First-principles data

r²SCAN predicts that an extra F atom in amorphous Ti47N33O20 (mean over cells, at the most stable site) (remark: a most stable site has a host atom moved to another place, and a lower one may have been missed; a learned potential made the glass) has a fluorine–host closest-approach distance of 2.02 Å and a CN of F of 2.7.